Simulation summary

rVV10 predicts that an isolated sheet of InSe<sub>2</sub> [C2/m] (layer count 3) has an E<sub>vac</sub> − E<sub>VBM</sub> of 5.62 eV.